DFT (LDA) predicts that iridium diphosphide (IrP₂) in P2₁/c, #14 has a theoretical smallest direct gap of 1.540 eV. PET-OMat-S (machine-learned potential) predicts that Hg₅Zn₃SSe₇ in R3m, #160 has a lowest ω_opt(Γ) (< 0 if imaginary) of 15.82 1/cm. DFT (PBE) gives Ba₂SnTiO₆ in Amm2, #38 (on the lattice of Pb2SnTiO6) a theoretical smallest direct gap of 2.623 eV. DFT (PBE) predicts that Ru₃Co₂Ni in Cmmm, #65 has a theoretical electronic band gap of 0.00 eV.